Simulation summary

* amorphous In-Ga-O with In:Ga = 2:1, In atom (bonded to 6 O; 3.34 Å from the defect) at an O vacancy holding two H (charge +2; as one H on metal and a hydroxyl; the missing O was bonded to 1 In and 2 Ga; nearest metals Ga at 1.8 Å, Ga at 2.0 Å, In at 2.6 Å, In at 3.3 Å and In at 3.3 Å): r2SCAN meta-GGA (remark: not checked against measurements; a learned potential made the glass; includes a lasting rearrangement of the glass; without the cell's charged background, about 0.2 eV higher per unit of positive charge; with the core hole its sign may differ) In 1s binding energy shift without final-state effects, relative to the In average in the defect-free film 0.29 eV, initial-state chemical shift of the In 1s XPS binding energy from the same atom's defect-free value 0.12 eV
* amorphous In-Ga-Zn-O (In:Ga:Zn = 3:2:1), In atom (bonded to 4 O; to 5 O without the defect; 2.41 Å from the defect) at an O vacancy with one H 2.0 Å away (charge -1; as H on metal; the missing O was bonded to 3 In and 1 Ga; the metals nearest to the vacant site are Ga at 1.8 Å, In at 1.8 Å, In at 2.2 Å, In at 2.4 Å and Ga at 3.8 Å): r2SCAN meta-GGA (remark: not checked against measurements; a learned potential made the glass; it may ionize in a larger cell; metals trap two of the electrons, and in HSE06 such forms are almost never as stable as charge +1; without the cell's charged background, about 0.2 eV higher per unit of positive charge; with the core hole its sign may differ) In 1s binding energy shift without final-state effects, relative to the In average in the defect-free film 0.41 eV, initial-state chemical shift of the In 1s XPS binding energy from the same atom's defect-free value 0.07 eV